Simulation summary

Crystal  Symmetry  System  Functional  Remark  Result
MgCoS2  P21/c  -  r2SCAN+rVV10  -  cell volume per atom 20.6 Å³/atom
tetragonal Nd2InGe2  No. 127  -  r2SCAN  -  calculated density 7.34 g/cm^3; energy relative to competing phases -24 meV per atom; DOS at the Fermi level 0.41 per eV per atom
tetragonal Zr3Ge2  No. 127  -  r2SCAN  -  magnetic moment 0.00 μB/atom
orthorhombic Si3O4  No. 21  -  r2SCAN  -  cell volume per atom 13.4 Å³/atom
Sc2CrMoN4  C2  -  r2SCAN  -  incompressibility 237 GPa
monoclinic MgAl2TiO6  No. 4  -  r2SCAN  -  magnetic moment 0.00 μB/atom
monoclinic BaV2O5(OH)  No. 6  -  r2SCAN+U  -  maximum magnetic moment on an individual atom 0.73 μB; magnetisation μ0M 0.09 T
orthorhombic BeSiN2  Pna21  (320) surface  r2SCAN  may be polar  E_surf 2.67 J/m^2
monoclinic TiAgAu2P5  No. 11  -  r2SCAN+rVV10  -  magnetic moment 0.00 μB/atom
InRhVO6  Pc  -  r2SCAN  the magnetic order is undecided  magnetic moment 0.11 μB/atom
triclinic Fe21Ga7O40  No. 1  -  r2SCAN+U  -  shear modulus μ 70 GPa; Young's modulus of elasticity 187 GPa
hexagonal AlTiMo3N6  No. 182  (0001) facet  PBEsol  -  E_surf 1.94 J/m^2